Calculated properties

| Crystal | Space group | Case | Method | Remark | Result |
|---|---|---|---|---|---|
| C | Fd-3m | Cl on C's site, in its lowest form at each charge | DD-r²SCAN | the spin is unsure | transition level ε(0/1+) measured from the VBM 2.77 eV; linear pressure coefficient of ε(+1/0) − E_VBM 5 meV/GPa; pressure derivative of the (+1/0) level depth below the conduction-band minimum 1 meV/GPa |
| a-SiO2 (4.1 OH/nm²) | - | reaction [C7H17NO2Si]H* + Ru(EtCp)2 → [C7H17NO2Si]Ru(EtCp)* + EtCpH (Ru(EtCp)2 = bis(ethylcyclopentadienyl)ruthenium) at a full inhibitor layer of (3-aminopropyl)triethoxysilane (bound by APTES + H* → SiC7H18NO2* + C2H6O; 1.4 per nm²), less one molecule per cell,, 1.45 nm² cell | HSE06-D3(BJ)//r²SCAN+rVV10 | not checked against measurements; an unconfirmed saddle; one patch of a glass that a learned potential made; the slab has a lower form | transition-state energy relative to the separated reactants 2.04 eV; E_a from the adsorbed state 3.27 eV |
| wurtzite-structure BeO with 25% of its cation sites occupied by Mg | - | stress-free, one quasi-random Be36Mg12O48 cell | HSE06 hybrid DFT | not checked against measurements | k_t^2 5.5 % |
| HF-adsorbed Ge(100) (θ = 3.1 HF/nm², clean starting surface: p(2×2), buckled dimers) | - | removal of one surface atom as GeF2(g), 1.28 nm² cell | HSE06//r²SCAN+rVV10 | not checked against measurements; an upper bound | minimum removal energy over the sites sampled, any ligands coming from the surface 3.15 eV |
| gas-phase reaction [Sn(OH)2]2 → 2 Sn(OH)2 | - | - | CCSD(T)//PBE0-D3(BJ) | not checked against measurements | dissociation enthalpy at 298 K 154.5 kJ mol⁻¹ |
| zinc-blende InP | F-43m | Al on In's site, neutral, 1e20 defects/cm³ | HSE06 (partly with r²SCAN force constants) + T-matrix and Boltzmann transport | the same calculation in r2SCAN missed its lab check | phononic thermal conductivity k_ph at 200 K 52.0 W m⁻¹ K⁻¹; phononic thermal conductivity k_ph at 400 K 28.8 W m⁻¹ K⁻¹; phononic thermal conductivity k_ph at 600 K 19.4 W m⁻¹ K⁻¹ |
| ZrCl4 adsorbate on a substrate-free MoS2 monolayer | - | coverage 0.72 per nm², intact | r²SCAN+rVV10 | not checked against measurements | adsorption energy (negative if bound) -0.44 eV |
| Co(CO)2(NO)⁻ + N2⁺ ion-pair channel of gas-phase Co(CO)2(NO)(N2) under electron impact | - | - | B2GP-PLYP-D3(BJ)//ωB97X-D3(BJ) | not checked against measurements | thermochemical threshold at 0 K 14.58 eV |
| Al(CH2CHCH2)–N(CH3)2 bond cleavage in adsorbed Al(CH2CHCH2)(N(CH3)2), leaving Al(CH2CHCH2)* and N(CH3)2*, on the Al/Rh-terminated (110) surface of RhAl | - | - | rev-vdW-DF2 | - | d(Al–N) at the transition state for the bond being cleaved 2.69 Å; magnitude of the imaginary vibrational wavenumber at the saddle point, slab kept rigid 155 cm⁻¹; net Bader charge of the adsorbate at the transition state 0.39 e; zero-point energy contribution to the forward activation barrier -0.03 eV |
| ZnEt2 adsorbed on hydroxylated anatase TiO2(001), with 4.7 terminal OH per nm² | - | coverage 0.78 per nm², intact | rev-vdW-DF2//r²SCAN+rVV10 | not checked against measurements; the real surface's reconstruction is left out | adsorption energy (negative if bound) -0.50 eV |
| amorphous In2O3 (a-In2O3) | - | O atom (bonded to 4 In; 3.28 Å from the defect) at interstitial H (charge -1; as a hydroxyl; nearest metals In at 2.6 Å, In at 2.7 Å, In at 2.7 Å, In at 2.8 Å and In at 2.9 Å) | HSE06 on r²SCAN geometries | such values missed their lab check; a learned potential made the glass; it may ionize in a larger cell; metals trap two of the electrons, and in HSE06 such forms are almost never as stable as charge +1 | nuclear quadrupole coupling constant C_Q of ¹⁷O 1.67 MHz |
| GaN(0001), with H on three in four of the top Ga atoms | - | band of the Ga-H stretch of GaH bonded to three N (9 modes per cell), 1.0 nm² cell | r²SCAN+rVV10 | the slab has an unscreened polarization field | intensity-weighted centroid of the harmonic frequencies 2015 cm⁻¹; Morse-corrected vibrational frequency 1946 cm⁻¹; harmonic vibrational frequency upon H-to-D isotopic substitution 1435 cm⁻¹ |
| SiBrN(CH3)2* → SiN(CH3)2* + Br* on the Si-terminated tetragonal MoSi2(112) surface | - | - | r²SCAN+rVV10//rev-vdW-DF2 | the same calculation in rev-vdW-DF2 missed its lab check | transition-state energy relative to the adsorbed reactant 0.37 eV |
| amorphous In-Zn mixed oxide with a molar In-to-Zn ratio of 5:1 | - | In atom (neighbours O at 2.12, 2.15, 2.20, 2.21 and 2.30 Å; nearest metal In at 3.16 Å; 3.34 Å from the defect) at an O vacancy (charge +2; the missing O was bonded to 3 In; nearest metals In at 2.0 Å, In at 2.3 Å, In at 2.7 Å, In at 3.2 Å and In at 3.3 Å) | HSE06 on r²SCAN geometries | such values missed their lab check, which had only other elements; a learned potential made the glass | ¹¹⁵In quadrupolar coupling constant C_Q -245 MHz; electric field gradient asymmetry parameter 0.63 |
| amorphous InGaZnO_x (In/Ga/Zn molar ratio 2/1/1) | - | O atom (of a hydroxyl; neighbours Zn at 2.04 Å (which has 4 O), Zn at 2.18 Å (4 O), In at 2.18 Å (6 O); H at 0.989 Å; 0.99 Å from the defect) at interstitial H (charge -1; as a hydroxyl; nearest metals In at 2.5 Å, Zn at 2.5 Å, In at 2.6 Å, In at 2.6 Å and Zn at 2.7 Å) | HSE06 ΔSCF on r²SCAN geometries | a learned potential made the glass; metals trap two of the electrons, and in HSE06 such forms are almost never as stable as charge +1; without the cell's charged background, about 0.2 eV higher per unit of positive charge | XPS chemical shift ΔE_b of the O 1s level relative to its mean in the defect-free film 1.46 eV |
| free pair of neutral neon and gallium atoms | - | lowest electronic state found, positive if the Ga end is positive | scalar-relativistic r²SCAN | - | dipole moment function μ(R) at R = 0.15 Å -5.37 D; dipole moment function μ(R) at R = 0.2 Å -5.02 D; dipole moment function μ(R) at R = 0.25 Å -1.13 D; dipole moment function μ(R) at R = 0.3 Å -1.72 D; dipole moment function μ(R) at R = 0.35 Å -0.98 D; dipole moment function μ(R) at R = 0.4 Å 0.01 D |
| a-HfO2 (6.7 OH/nm²) | - | reaction O-[C4H12NSi]* + Hf(MeCp)2Me(OMe) → O-Hf(MeCp)2(OMe)* + [C4H12NSi]Me (Hf(MeCp)2Me(OMe) = methoxo(methyl)bis(methylcyclopentadienyl)hafnium) at a full inhibitor layer of bis(dimethylamino)dimethylsilane (bound by SiMe2(NMe2)2 + H* → SiC4H12N* + C2H7N; 1.7 per nm²), 1.19 nm² cell, gas at 10 Pa | transition-state theory on r²SCAN+rVV10 | not checked against measurements; from a constrained structure, not a true saddle; one patch of a glass that a learned potential made; other bonds change too; with estimated vibrations | log10(A / s⁻¹) for the reaction from the adsorbed state at 250 °C 10.8; log10(k/s⁻¹) from the adsorbed state at 250 °C -26.8 |
| gas-phase protolysis Ir(EtCp)(cod) + N2H4 → Ir(NH2NH)(cod) + EtCpH | - | EtCpH: 1-ethylcyclopentadiene, cod: 1,5-cyclooctadiene | transition-state theory with Eckart tunneling on r²SCAN-D4//ωB97X-D3(BJ) | the same calculation in ωB97M-V missed its lab check on rates | common logarithm of the high-pressure limiting rate coefficient in cm³ molecule⁻¹ s⁻¹ at 100 °C -27.2; common logarithm of the high-pressure limiting rate coefficient in cm³ molecule⁻¹ s⁻¹ at 200 °C -24.6; common logarithm of the high-pressure limiting rate coefficient in cm³ molecule⁻¹ s⁻¹ at 300 °C -22.8; common logarithm of the high-pressure limiting rate coefficient in cm³ molecule⁻¹ s⁻¹ at 400 °C -21.6 |
| rock-salt titanium mononitride | #225 | helium hopping between interstitial positions, path: the lowest for long-range travel | DFT (PBEsol) | not checked against measurements | barrier height for migration 0.80 eV; activation volume for migration (positive when the barrier increases with pressure) 2.1 Å3; dE_m/dε for in-plane biaxial strain, (001) plane (ε > 0 in tension, min. over orientations) -233 meV/%; maximum ∂E_m/∂ε_biax over orientations, (001) plane, tensile strain positive 24 meV/%; minimum strain derivative of the migration barrier over orientations, uniaxial stress along [100] (tensile strain positive) -97 meV/%; largest (most positive) strain coefficient of the migration energy among orientations, under uniaxial tension along [100] 117 meV/% |
| Ir(cyclo[C(CHCH3)CHCHCHCH])(chd) adsorbed on Ir(111) | - | chd: 1,3-cyclohexadiene | optB88-vdW//rev-vdW-DF2 | the same calculation in rev-vdW-DF2 missed its lab check | formation energy E_f with respect to solid iridium and gaseous CH4 and H2 10.50 eV |
| 2H-MoS2 (P63/mmc) with Ta on 12.5% of the Mo sites (2.3×10²¹ cm⁻³) | - | bulk layered crystal, periodic array of neutral dopants, at the undoped r2SCAN+rVV10 lattice, no spin-orbit coupling | r²SCAN on r²SCAN+rVV10 geometries | not checked against measurements | shift of the lowest split CBM level upon doping 0.078 eV; fraction of conduction-band-edge spectral weight in the lowest of the split levels 69 %; change in energy on doping of the second-lowest level arising from the conduction band edge splitting 0.169 eV; unfolded spectral weight of the second-lowest component of the split conduction band minimum 20 % |
| elementary step Al(CH3)F2* + * → Al(CH3)F* + F* on Al3Ti(110) with Al termination | - | - | optB88-vdW//rev-vdW-DF2 | the same calculation in rev-vdW-DF2 missed its lab check | transition-state energy relative to the adsorbed reactant 0.61 eV; E_a,app (from the gas-phase reactant) -1.26 eV |
| an adlayer of C6H6 on Ru/Si-terminated CsCl-type RuSi(110) | - | 1.7 nm² cell | r²SCAN+rVV10//rev-vdW-DF2 | not checked against measurements; at best metastable in rev-vdW-DF2; a forced packing, past saturation | average E_ads at 2.9 adsorbates/nm², negative for exothermic adsorption 0.53 eV |
| rutile SnO2 | P42/mnm | W on Sn's site, in its lowest form at each charge | r2SCAN meta-GGA | not checked against measurements | relaxation volume in charge state +1 with the Fermi level at the valence band maximum -3.8 Å3; Ω_rel for q = +1 with E_F at the conduction-band minimum 4.8 Å3 |
| dissociation of adsorbed CH2CH into adsorbed CH2C and H on the Al/Co-terminated CoAl(110) surface | - | - | harmonic transition-state theory on RPBE//rev-vdW-DF2 | - | log10 of the rate constant of the forward reaction in s⁻¹ at 200 °C 9.7; log10 of the rate constant of the forward reaction in s⁻¹ at 300 °C 10.3; log10 of the rate constant of the forward reaction in s⁻¹ at 400 °C 10.8; 300 °C reverse rate constant per site at unit coverages, log10(k/s⁻¹) 4.8 |
| Si(100)-(2×1), with one H on each dimer atom | - | recoil ejection of SiH from the surface, kick along the outward normal to the group SiH as a whole, which has 3 Si-Si bonds to the surface and whose Si lies 1.39 Å below the highest atom, 1.18 nm² cell at 0 K | r²SCAN+rVV10 on r²SCAN geometries | the same calculation in r2SCAN missed its lab check on differences between elements' cohesive energies | ΔE for removal of neutral SiH to infinity (all atoms frozen) 7.25 eV |
| an isolated pair of neutral P and Pt atoms | - | lowest electronic state found, relative to the separate atoms | scalar-relativistic CCSD(T) | not checked against measurements | pair potential V(r) at r = 0.5 Å 1653.0 eV; pair potential V(r) at r = 0.6 Å 916.1 eV; pair potential V(r) at r = 0.7 Å 543.1 eV; pair potential V(r) at r = 0.8 Å 332.9 eV; pair potential V(r) at r = 0.9 Å 204.6 eV |
| wurtzite Al0.67Sc0.33N with B on 4.17% of the cation sites | - | stress-free, one quasi-random Al30Sc16B2N48 cell, single domain | HSE06 hybrid DFT | not checked against measurements | elastic constant C11 304 GPa; elastic constant C12 147 GPa; elastic constant C13 133 GPa; elastic constant C33 204 GPa; elastic constant C44 107 GPa |
| free pair of neutral carbon and hafnium atoms | - | lowest electronic state found, relative to the separate atoms | scalar-relativistic MP2 | not checked against measurements; lacks spin-orbit coupling, which matters here | pair potential V(r) at r = 0.8 Å 118.9 eV; pair potential V(r) at r = 0.9 Å 68.12 eV; pair potential V(r) at r = 1 Å 38.36 eV; pair potential V(r) at r = 1.2 Å 10.34 eV; pair potential V(r) at r = 1.3 Å 3.899 eV; pair potential V(r) at r = 1.4 Å -0.162 eV |
| rutile TiO2 with 2 Al for Ti and 1 O vacancy in 16 formula units | - | lowest arrangement found, (110) film clamped to the lattice of SnO2, space group P1, the ideal rutile cell's axes a ≤ b | DFT (PBEsol) | the same calculation in PBEsol on the r2SCAN+rVV10 structure missed its lab check; the rutile cell can't hold a distortion that may lower it; for one orientation of the dopants | optical dielectric constant along the a axis 5.63; clamped-ion permittivity along the b axis 5.67; electronic (ion-clamped) permittivity along c 6.34 |
| zincite (zinc(II) oxide) | - | zinc monovacancy (V_Zn), charge -2, no free-carrier scattering, 1e20 defects/cm³ | HSE06 (partly with r²SCAN force constants) + T-matrix and Boltzmann transport | the same calculation in r2SCAN missed its lab check on dopants that give free carriers; the defect's scattering is probably a little low; a lower structure may have been missed; this charge state may not be the stable one; rough, as an atom is too loosely held to be harmonic | κ_lat perpendicular to c at 300 K 25.3 W m⁻¹ K⁻¹; κ_ph(300 K) along c 27.1 W m⁻¹ K⁻¹ |
| C2H4 adsorbed on a β-Si3N4(0001) surface terminated with 6.0 OH nm⁻² and 6.0 NH nm⁻² | - | coverage 0.67 per nm², intact | HSE06-D3//r²SCAN+rVV10 | not checked against measurements; the surface is metastable, as it has a lower form | adsorption energy (negative if bound) -0.29 eV |